DFT results

Crystal & Space group & System & Theory & Remark & Result & experiment \\
\hline
beta-Si3N4 & P63/m & (0001) surface, 4.4 Å film & PBEsol & - & calculated smallest direct gap 1.201 eV & bulk Si3N4 (γ, spinel, Fd-3m): band gap 5.05 eV (direct) \\
Ga4SSe2Te & #156 & Sb dopant on a S site (SbS), sublattice concentration 1/4 & r2SCAN+D3(BJ)-ATM & doubtful: it includes the strain energy of another functional's geometry & substitution energy 1.97 eV & - \\
VGe$_{2}$Sb & R3m & (11$\bar{2}$0)-oriented surface, 5.5 Å film & r²SCAN & - & work function 4.25 eV & - \\
cobalt nickel silicide CoNiSi$_{4}$ & C2/m & - & LDA & - & density of states within about 0.4 eV of the Fermi level 0.189 states/eV per atom & - \\
wurtzite aluminium arsenide & P6$_{3}$mc & - & PBEsol & - & formation energy -0.43 eV per atom & AlAs (F-43m): formation enthalpy -27.8 kcal/mol (298 K) \\
hafnium tantalum carbide Hf$_{2}$TaC$_{3}$ & P$\bar{3}$m1 & neutral carbon vacancy (VC) (next to 3 Hf and 3 Ta), 24-atom cell, from the pure elements & PBEsol & - & formation energy 1.32 eV & - \\
CdI2-type stannic selenide & - & two-dimensional structure, 2 layers & LDA & - & electron affinity 5.61 eV & SnSe2 (P-3m1): electron affinity 5.18 eV (n-type) \\
r-BN & R3m & sheet, 1 layer & rev-vdW-DF2 & - & cleavage energy 0.34 J/m² & - \\
indium gallium aluminum antimonide In$_{5}$Ga$_{3}$Al$_{2}$Sb$_{10}$ & Pm & - & r²SCAN & - & density 5.321 g/cm³; mean distance to the nearest neighbour 2.716 Å; lattice constant a 7.779 Å; lattice constant b 4.503 Å; lattice constant c 18.49 Å; β of the conventional cell 98.12 ° & - \\
boron thiophosphate (BPS$_{4}$) & I$\bar{4}$ & (100)-oriented surface, 10.6 Å film & r²SCAN & - & mean distance to the nearest neighbour 1.938 Å; distance between the film's outermost nuclei 11.58 Å; shortest distance between two atoms 1.863 Å & - \\
MgHg$_{2}$S$_{2}$Se & P3m1 & (11$\bar{2}$0)-oriented surface, 4.2 Å film & PBE & doubtful: it includes the strain energy of another functional's geometry & surface energy 0.23 J/m² & - \\
ordered InP$_{0.5}$As$_{0.5}$ & Pmn2$_{1}$ & (100)-oriented surface, 4.3 Å film & PBEsol & doubtful: it includes the strain energy of another functional's geometry & surface energy 0.49 J/m² & - \\
defect chalcopyrite zinc gallium sulfide & I$\bar{4}$ & antimony-on-zinc substitution (SbZn), 1 in 5 & LDA & - & net spin moment of the cell 1 μB; largest spin moment on one atom 0.208 μB & - \\
barium zirconium titanium oxide Ba$_{3}$ZrTi$_{2}$O$_{9}$ & Amm2 & phosphorus-on-oxygen substitution (PO) (next to 2 Ti), 11.1% P & PBEsol & - & calculated gap between filled and empty levels 0.000 eV & - \\
titanium niobium carbide TiNbC$_{2}$ & R$\bar{3}$m & (11$\bar{2}$0)-oriented surface, 4.6 Å film & PBE & doubtful: it includes the strain energy of another functional's geometry & surface energy 3.45 J/m² & - \\
tantalum(IV) carbide (TaC) & F$\bar{4}$3m & boron-on-carbon substitution (BC), 1 in 16 & PBE & - & density of states within about 0.4 eV of the Fermi level 0.371 states/eV per atom & - \\